Computed values

4H-SiC [P63mc], Li on C's site, 4H polytype, quasi-cubic (k) C site, charge -1, Li relaxed off the site, like an interstitial beside a vacancy, no free-carrier scattering, 1e20 defects/cm³, averaged over directions; r2SCAN + T-matrix and Boltzmann transport (remark: this method missed its lab check on dopants that give free carriers; the defect's scattering is probably a little low); 300 K lattice thermal conductivity with phonon MFPs boundary-limited to 20 nm: 21.1 W m-1 K-1; 300 K lattice thermal conductivity with phonon MFPs boundary-limited to 100 nm: 42.4 W m-1 K-1; 300 K lattice thermal conductivity with phonon MFPs boundary-limited to 1000 nm: 87.6 W m-1 K-1